monoclinic SnGe2SSe5 in Cm, no. 8
functional: HSE06+D3(BJ)
remark: doubtful: it includes the strain energy of another functional's geometry
mixing energy relative to Sn3SSe5 and Ge3SSe5 in the P31m structure: 15.38 meV/atom